## gaseous IrI(CO)3⁺, doublet, cation of: tricarbonyliodoiridium
ωB97X-D3(BJ) results
minimum Hirshfeld spin population on a single CO ligand: 0.00
Hirshfeld spin pop. per CO ligand (max): 0.04

## gaseous FeI(CO)3, name: tricarbonyliodoiron
ωB97X-D3(BJ) results
remark: a ground state's spin is unsure
minimum Hirshfeld spin population on a single CO ligand: -0.06
Hirshfeld spin pop. per CO ligand (max): -0.02

## gaseous Mo(C2H4)(CO)5⁺, doublet, cation of: pentacarbonyl(ethylene)molybdenum
ωB97X-D3(BJ) results
minimum Hirshfeld spin population on a single CO ligand: 0.00
Hirshfeld spin pop. per CO ligand (max): 0.11